[MS0] CuAg3Si2S2Se4 (P1) (remark: doubtful: it includes the strain energy of another functional's geometry): Cu2SiSSe2–Ag2SiSSe2 mixing energy (Cmc21 endmembers as reference) = 7.638 meV per atom